crystal & method & remark & result \\
\hline
gas-phase oxidative addition Ir(EtCp) + HCl → IrH(EtCp)Cl & collision theory for hard spheres 5 Å across & not checked against measurements; no saddle was found, and the real rate may be far lower; needs a change of spin, so may be far slower; may be far slower at low pressure & log10 of the upper limit to the high-pressure rate constant (cm³ molecule⁻¹ s⁻¹) for the singlet pathway at 100 °C -9.4; log10 of the upper limit to the high-pressure rate constant (cm³ molecule⁻¹ s⁻¹) for the singlet pathway at 200 °C -9.4; log10 of the upper limit to the high-pressure rate constant (cm³ molecule⁻¹ s⁻¹) for the singlet pathway at 300 °C -9.3; log10 of the upper limit to the high-pressure rate constant (cm³ molecule⁻¹ s⁻¹) for the singlet pathway at 400 °C -9.3 \\
HfI$_{4}$ + AlH$_{3}$ → HfHI$_{3}$ + AlH$_{2}$I (gas-phase ligand exchange) & collision-limit rate theory on ωB97M-V//ωB97X-D3(BJ) & not checked against measurements; no saddle was found, and the real rate may be far lower & upper-bound log₁₀[k$_{∞}$(100 °C)/(cm³ molec⁻¹ s⁻¹)] -12.4; upper-bound log₁₀[k$_{∞}$(200 °C)/(cm³ molec⁻¹ s⁻¹)] -11.3; upper-bound log₁₀[k$_{∞}$(300 °C)/(cm³ molec⁻¹ s⁻¹)] -10.5; upper-bound log₁₀[k$_{∞}$(400 °C)/(cm³ molec⁻¹ s⁻¹)] -10.0 \\
TiBr$_{4}$ + AlI$_{3}$ → TiBr$_{3}$I + AlBrI$_{2}$ (gas-phase ligand exchange) & collision-limit rate theory on PBE0-D3(BJ)//ωB97X-D3(BJ) & not checked against measurements; no saddle was found, and the real rate may be far lower & upper-bound log₁₀[k$_{∞}$(100 °C)/(cm³ molec⁻¹ s⁻¹)] -9.9; upper-bound log₁₀[k$_{∞}$(200 °C)/(cm³ molec⁻¹ s⁻¹)] -9.8; upper-bound log₁₀[k$_{∞}$(300 °C)/(cm³ molec⁻¹ s⁻¹)] -9.8; upper-bound log₁₀[k$_{∞}$(400 °C)/(cm³ molec⁻¹ s⁻¹)] -9.7 \\
the gas-phase addition Ta((CH3)3CN)(N(CH3)2)3 + HI → Ta((CH3)3CNH)(N(CH3)2)3I & collision theory for hard spheres 5 Å across & not checked against measurements; no saddle was found, and the real rate may be far lower; may be far slower at low pressure & upper-bound log₁₀[k$_{∞}$(100 °C)/(cm³ molec⁻¹ s⁻¹)] -9.6; upper-bound log₁₀[k$_{∞}$(200 °C)/(cm³ molec⁻¹ s⁻¹)] -9.6; upper-bound log₁₀[k$_{∞}$(300 °C)/(cm³ molec⁻¹ s⁻¹)] -9.6; upper-bound log₁₀[k$_{∞}$(400 °C)/(cm³ molec⁻¹ s⁻¹)] -9.5 \\
AlF3 + (CH3)2NNH2 → Al(CH3N(CH3)NH)F2 + HF (protonolysis, gas phase) & collision-limit rate theory on ωB97M-V//ωB97X-D3(BJ) & this method missed its lab check on rates; no saddle was found, and the real rate may be far lower; the pair may be trapped as a complex & upper-bound log₁₀[k$_{∞}$(100 °C)/(cm³ molec⁻¹ s⁻¹)] -17.9; upper-bound log₁₀[k$_{∞}$(200 °C)/(cm³ molec⁻¹ s⁻¹)] -16.3; upper-bound log₁₀[k$_{∞}$(300 °C)/(cm³ molec⁻¹ s⁻¹)] -15.1; upper-bound log₁₀[k$_{∞}$(400 °C)/(cm³ molec⁻¹ s⁻¹)] -14.3 \\
gas-phase ligand exchange between TiI4 and AlH3 to form TiHI3 and AlH2I & collision-limit rate theory on PBE0-D3(BJ)//ωB97X-D3(BJ) & not checked against measurements; no saddle was found, and the real rate may be far lower; a second search found a slower path, over a saddle & upper-bound log₁₀[k$_{∞}$(100 °C)/(cm³ molec⁻¹ s⁻¹)] -10.6; upper-bound log₁₀[k$_{∞}$(200 °C)/(cm³ molec⁻¹ s⁻¹)] -9.9; upper-bound log₁₀[k$_{∞}$(300 °C)/(cm³ molec⁻¹ s⁻¹)] -9.6; upper-bound log₁₀[k$_{∞}$(400 °C)/(cm³ molec⁻¹ s⁻¹)] -9.4 \\
gas-phase ligand exchange between MoO2I2 and AlCl3 to form MoO2ClI and AlCl2I & collision-limit rate theory on PBE0-D3(BJ)//ωB97X-D3(BJ) & not checked against measurements; no saddle was found, and the real rate may be far lower & upper-bound log₁₀[k$_{∞}$(100 °C)/(cm³ molec⁻¹ s⁻¹)] -10.5; upper-bound log₁₀[k$_{∞}$(200 °C)/(cm³ molec⁻¹ s⁻¹)] -10.2; upper-bound log₁₀[k$_{∞}$(300 °C)/(cm³ molec⁻¹ s⁻¹)] -10.0; upper-bound log₁₀[k$_{∞}$(400 °C)/(cm³ molec⁻¹ s⁻¹)] -9.9 \\
HfI$_{4}$ + BH$_{3}$ → HfHI$_{3}$ + BH$_{2}$I (gas-phase ligand exchange) & collision-limit rate theory on r²SCAN-D4//ωB97X-D3(BJ) & not checked against measurements; no saddle was found, and the real rate may be far lower & upper-bound log₁₀[k$_{∞}$(100 °C)/(cm³ molec⁻¹ s⁻¹)] -23.6; upper-bound log₁₀[k$_{∞}$(200 °C)/(cm³ molec⁻¹ s⁻¹)] -20.1; upper-bound log₁₀[k$_{∞}$(300 °C)/(cm³ molec⁻¹ s⁻¹)] -17.8; upper-bound log₁₀[k$_{∞}$(400 °C)/(cm³ molec⁻¹ s⁻¹)] -16.1 \\
the gas-phase protolysis Al(N(CH3)2)3 + CH3OH → Al(N(CH3)2)2(CH3O) + HN(CH3)2 & collision theory for hard spheres 5 Å across & not checked against measurements; no saddle was found, and the real rate may be far lower & upper-bound log₁₀[k$_{∞}$(100 °C)/(cm³ molec⁻¹ s⁻¹)] -9.4; upper-bound log₁₀[k$_{∞}$(200 °C)/(cm³ molec⁻¹ s⁻¹)] -9.3; upper-bound log₁₀[k$_{∞}$(300 °C)/(cm³ molec⁻¹ s⁻¹)] -9.3; upper-bound log₁₀[k$_{∞}$(400 °C)/(cm³ molec⁻¹ s⁻¹)] -9.2 \\
YCl$_{3}$ + Al(CH$_{3}$)$_{3}$ → Y(CH$_{3}$)Cl$_{2}$ + Al(CH$_{3}$)$_{2}$Cl (gas-phase ligand exchange) & collision-limit rate theory on ωB97M-V//ωB97X-D3(BJ) & not checked against measurements; no saddle was found, and the real rate may be far lower; the pair may be trapped as a complex & upper-bound log₁₀[k$_{∞}$(100 °C)/(cm³ molec⁻¹ s⁻¹)] -16.8; upper-bound log₁₀[k$_{∞}$(200 °C)/(cm³ molec⁻¹ s⁻¹)] -14.9; upper-bound log₁₀[k$_{∞}$(300 °C)/(cm³ molec⁻¹ s⁻¹)] -13.6; upper-bound log₁₀[k$_{∞}$(400 °C)/(cm³ molec⁻¹ s⁻¹)] -12.7 \\
ScBr$_{3}$ + Si$_{2}$H$_{6}$ → ScHBr$_{2}$ + SiH$_{3}$SiH$_{2}$Br (gas-phase ligand exchange) & collision-limit rate theory on ωB97M-V//ωB97X-D3(BJ) & not checked against measurements; no saddle was found, and the real rate may be far lower & upper-bound log₁₀[k$_{∞}$(100 °C)/(cm³ molec⁻¹ s⁻¹)] -26.2; upper-bound log₁₀[k$_{∞}$(200 °C)/(cm³ molec⁻¹ s⁻¹)] -22.2; upper-bound log₁₀[k$_{∞}$(300 °C)/(cm³ molec⁻¹ s⁻¹)] -19.6; upper-bound log₁₀[k$_{∞}$(400 °C)/(cm³ molec⁻¹ s⁻¹)] -17.8 \\
ZrF$_{4}$ + AlH(CH$_{3}$)$_{2}$ → ZrHF$_{3}$ + Al(CH$_{3}$)$_{2}$F (gas-phase ligand exchange) & collision-limit rate theory on PW6B95-D3(BJ)//ωB97X-D3(BJ) & not checked against measurements; no saddle was found, and the real rate may be far lower; the pair may be trapped as a complex & upper-bound log₁₀[k$_{∞}$(100 °C)/(cm³ molec⁻¹ s⁻¹)] -12.1; upper-bound log₁₀[k$_{∞}$(200 °C)/(cm³ molec⁻¹ s⁻¹)] -11.4; upper-bound log₁₀[k$_{∞}$(300 °C)/(cm³ molec⁻¹ s⁻¹)] -10.9; upper-bound log₁₀[k$_{∞}$(400 °C)/(cm³ molec⁻¹ s⁻¹)] -10.5 \\
Ga(C$_{2}$H$_{5}$)$_{3}$ + Al(CH$_{3}$)$_{3}$ → Ga(C$_{2}$H$_{5}$)$_{2}$(CH$_{3}$) + Al(C$_{2}$H$_{5}$)(CH$_{3}$)$_{2}$ (gas-phase ligand exchange) & collision-limit rate theory on PW6B95-D3(BJ)//ωB97X-D3(BJ) & not checked against measurements; no saddle was found, and the real rate may be far lower & upper-bound log₁₀[k$_{∞}$(100 °C)/(cm³ molec⁻¹ s⁻¹)] -9.5; upper-bound log₁₀[k$_{∞}$(200 °C)/(cm³ molec⁻¹ s⁻¹)] -9.5; upper-bound log₁₀[k$_{∞}$(300 °C)/(cm³ molec⁻¹ s⁻¹)] -9.4; upper-bound log₁₀[k$_{∞}$(400 °C)/(cm³ molec⁻¹ s⁻¹)] -9.4 \\
gas-phase ligand exchange Ti(N(CH3)2)4 + AlH(CH3)2 → TiH(N(CH3)2)3 + Al(N(CH3)2)(CH3)2 & collision-limit rate theory on r²SCAN-D4//ωB97X-D3(BJ) & not checked against measurements; no saddle was found, and the real rate may be far lower & upper-bound log₁₀[k$_{∞}$(100 °C)/(cm³ molec⁻¹ s⁻¹)] -10.4; upper-bound log₁₀[k$_{∞}$(200 °C)/(cm³ molec⁻¹ s⁻¹)] -10.2; upper-bound log₁₀[k$_{∞}$(300 °C)/(cm³ molec⁻¹ s⁻¹)] -10.1; upper-bound log₁₀[k$_{∞}$(400 °C)/(cm³ molec⁻¹ s⁻¹)] -9.9 \\
AlF$_{3}$ + BH$_{3}$ → AlHF$_{2}$ + BH$_{2}$F (gas-phase ligand exchange) & collision-limit rate theory on r²SCAN-D4//ωB97X-D3(BJ) & not checked against measurements; no saddle was found, and the real rate may be far lower & upper-bound log₁₀[k$_{∞}$(100 °C)/(cm³ molec⁻¹ s⁻¹)] -10.6; upper-bound log₁₀[k$_{∞}$(200 °C)/(cm³ molec⁻¹ s⁻¹)] -10.1; upper-bound log₁₀[k$_{∞}$(300 °C)/(cm³ molec⁻¹ s⁻¹)] -9.8; upper-bound log₁₀[k$_{∞}$(400 °C)/(cm³ molec⁻¹ s⁻¹)] -9.6 \\
gas-phase abstraction from ReCl$_{5}$ by SiH$_{3}$ to form ReCl$_{4}$ and SiH$_{3}$Cl & collision theory for hard spheres 5 Å across & not checked against measurements; no saddle was found, and the real rate may be far lower & upper-bound log₁₀[k$_{∞}$(100 °C)/(cm³ molec⁻¹ s⁻¹)] -9.4; upper-bound log₁₀[k$_{∞}$(200 °C)/(cm³ molec⁻¹ s⁻¹)] -9.3; upper-bound log₁₀[k$_{∞}$(300 °C)/(cm³ molec⁻¹ s⁻¹)] -9.3; upper-bound log₁₀[k$_{∞}$(400 °C)/(cm³ molec⁻¹ s⁻¹)] -9.3 \\